## substitutional Al at a top-layer Si site of the Si-terminated Mo3Si(110) surface
RPBE on rescaled rev-vdW-DF2 geometries results
remark: the same calculation in rev-vdW-DF2 missed its lab check on pure metals
substitution energy of Al for Si relative to bulk Al and bulk Si: 0.63 eV
ΔE_seg (this site minus the equivalent site at 3.2 Å depth): 0.39 eV

## hydroxylated monoclinic ZrO2(001), with 7.5 bridging OH per nm², reaction O-H* + AlMe2Cl → O-AlMeCl* + CH4 (first ligand exchange), 1.07 nm² cell
ωB97M-V//r2SCAN+rVV10 results
remark: not checked against measurements
adsorption energy before reaction, E(adsorbed) − E(separated): -2.27 eV
reaction energy from separated reactants to separated products: -2.26 eV
reaction energy for the lowest-energy site found, between separated reactants and separated products: -3.88 eV
product-complex energy relative to the separated reactants (products adsorbed, not yet desorbed): -2.44 eV
desorption energy of the gas-phase product: 0.18 eV

## gas-phase reaction GeF → Ge + F
a collision-limit estimate on CCSD(T)//PBE0-D3(BJ) results
remark: not checked against measurements
log10 of the upper limit to the high-pressure-limit rate constant (s⁻¹) at 200 °C: -40.0
log10 of the upper limit to the high-pressure-limit rate constant (s⁻¹) at 300 °C: -30.4
log10 of the upper limit to the high-pressure-limit rate constant (s⁻¹) at 400 °C: -23.7

## the reaction SiI2CH2CHCH2* → SiICH2CHCH2* + I* on Ni/Si-terminated NiSi(010) (axes b < a < c)
harmonic transition-state theory on optB88-vdW//rev-vdW-DF2 results
remark: the same calculation in rev-vdW-DF2 missed its lab check on barriers
lg(k_fwd/s⁻¹) at 200 °C: 9.9
lg(k_fwd/s⁻¹) at 300 °C: 10.3
lg(k_fwd/s⁻¹) at 400 °C: 10.6
log10 of the backward rate constant in site⁻¹ s⁻¹ at 300 °C and unit coverages: 8.1

## amorphous Si4O5N2, one He atom, at one cell's bottleneck, in a ring of 7 Si, 3 N and 4 O atoms, centred 2.21 Å from the nearest atom of the undisturbed glass, closest contact He to O 2.33 Å, at the transition state
r2SCAN+rVV10 results
remark: a learned potential made the glass
highest harmonic vibrational wavenumber of the guest in the rigid glass: 460 cm⁻¹
2nd highest harmonic frequency from the guest-only partial Hessian: 220 cm⁻¹

## gas-phase reaction [ZrMe4]2 → 2 ZrMe4
a collision-limit estimate on CCSD(T)//PBE0-D3(BJ) results
remark: not checked against measurements
log10 of the upper limit to the high-pressure-limit rate constant (s⁻¹) at 200 °C: 12.7

## bixbyite scandium sesquioxide, F-on-O substitution
DFT-HSE06 results
remark: a charge may not be stable; the host's gap may be too narrow; this method missed its lab check
ε(+/0) − Ev: 5.38 eV
Ec − ε(+/0): 0.33 eV
ε(0/-) − Ev: 5.52 eV
Ec − ε(0/-): 0.20 eV

## (101)-oriented α-cristobalite SiO2 with 4.9 single surface silanol groups per square nanometer, etch step (*O)3Si(CF3) + HCl(g) → (*O)3SiCl + CHF3(g) (HCl replacing CF3), supercell cross-section 1.63 nm²
r2SCAN+rVV10 results
zero-point energy correction to the barrier relative to the adsorbed reactant: -0.03 eV
ZPE(TS) − ZPE(separated reactants): 0.01 eV
ZPE correction to the reactant adsorption energy: 0.05 eV
ZPE correction to the reaction energy (separated reactants → separated products): 0.16 eV

## gas-phase reaction MoO2Br2 + H2 → MoO2HBr + HBr
r2SCAN-D4//PBE0-D3(BJ) results
remark: not checked against measurements
one-step activation enthalpy at 298 K relative to the separated reactants: 146.3 kJ mol⁻¹

## SiClF2 adsorbed on Ru/Si-terminated CsCl-type RuSi(110)
rev-vdW-DF2 results
remark: this method missed its lab check
formation energy (gas-phase reference states: HF, SiH4, HCl, H2): -4.67 eV

## amorphous In-Ga oxide (In:Ga = 1:1), O atom (neighbours Ga at 1.91 Å (which has 5 O), In at 2.09 Å (4 O), In at 2.13 Å (5 O); 3.06 Å from the defect) at an O vacancy (charge 0; the missing O was bonded to 2 In and 1 Ga; nearest metals In at 1.8 Å, In at 2.3 Å, Ga at 3.0 Å, Ga at 3.1 Å and Ga at 3.3 Å), 1 eV broadening, energy scale calibrated to ZnO's measured peak
r2SCAN with a full core hole results
remark: such values missed their lab check; a learned potential made the glass
E_onset (O K-edge, σ = 0.25 Mb): 531.14 eV
absorption-weighted mean photon energy ⟨E⟩ at the O K edge from 528 to 548 eV: 538.58 eV
energy of the 1st of 3 peaks in the oxygen K-edge X-ray absorption spectrum: 534.8 eV
O K-edge absorption peak energy (2nd of 3 peaks): 537.0 eV
O K-edge XANES peak position (peak 3 of 3): 540.1 eV

## adsorbate-free Ru(0001), surface Ru atom (bonded to H and 9 Ru; level with the adsorbate-free surface's top heavy atom; one of 2 alike) beside reacted BuSH (split into C4H9S (on Ru) and H (on Ru)), coverage 0.99 × 10¹⁴ cm⁻²
r2SCAN ΔSCF on r2SCAN+rVV10 geometries results
remark: its lab check passed, but had no case like this; other products may be lower
Ru 3d5/2 core-level binding energy (CLBE, Fermi-level reference, aligned to one measured peak): 279.66 eV
ΔBE(Ru 3d5/2) vs. the substrate peak: -0.33 eV
initial-state contribution to the substrate-referenced ruthenium 3d5/2 binding-energy shift: -0.26 eV
Ru 3d5/2 core-level shift from the substrate line (final-state part only): -0.07 eV

## bare RuAl(110), surface Ru atom (bonded to 6 Al and 4 Ru, and to S of the adsorbate; 0.1 Å above the adsorbate-free surface's top heavy atom) beside reacted EtSH (split into C2H5S (on Ru) and H (on Ru)), coverage 1.00 per nm²
PBEsol ΔSCF on r2SCAN+rVV10 geometries results
remark: its lab check passed, but had no case like this; other products may be lower
ΔBE(Ru 3d5/2) vs. the substrate peak: 0.30 eV

## cleavage of the Si–Si bond in the Si cluster model Si(OH)2F-SiH3 by HF in water, 3 added explicit waters, c(etchant) = 1 mol/L, along the associative path
PBE0-D3(BJ)/SMD//B3LYP-D4 results
remark: this method missed its lab check
ΔG of the reactant complex vs. separated reactants (25 °C): 12.4 kJ mol⁻¹
Gibbs free energy of the first transition state (Si-F bond formation and 2 H transfers) relative to the separated reactants at 25 °C: 35.6 kJ mol⁻¹
free energy ΔG of the reaction intermediate referenced to infinitely separated reactants (adduct, 25 °C): 24.7 kJ mol⁻¹
Gibbs free energy of TS2 (Si–Si cleavage with 3 H transfers) relative to the separated reactants at 25 °C: 82.9 kJ mol⁻¹
product-complex free energy at 25 °C, referenced to the free reactants: -97.0 kJ mol⁻¹

## O2 molecule at an interstitial site in amorphous InGaZnO with an In:Ga:Zn ratio of 1:3:2, charge -2, as a peroxide ion, with O bonded to Ga at 2.06 Å, Ga at 2.15 Å, and O bonded to Ga at 1.99 Å, In at 2.47 Å
DFT-r2SCAN results
remark: a learned potential made the glass
d(O–O): 1.490 Å
highest harmonic wavenumber of the defect with the host atoms frozen: 832 cm⁻¹
mean q_Bader of that O: -0.71 e

## SiCl3OH adsorbed on Si-terminated Mo5Si3(110)
RPBE//rev-vdW-DF2 results
remark: the same calculation in rev-vdW-DF2 missed its lab check
adsorption energy (negative values indicate binding): 0.15 eV
formation energy (gas-phase reference states: H2O, SiH4, HCl, H2): -2.68 eV